Simulation summary

Zn2Hg7CdTe10 (space group #1) was studied in optB88-vdW (remark: doubtful: it includes the strain energy of another functional's geometry), where its formation energy referenced to the Cm phases of Cd4ZnTe5 and Hg4ZnTe5 equals 1.283 meV per atom.
Within B3LYP, ZnHgCd3Te5 (space group #1) (remark: doubtful: it includes the strain energy of another functional's geometry) is found to have a formation energy referenced to the Cm phases of Cd4ZnTe5 and Hg4ZnTe5 of 0.836 meV per atom.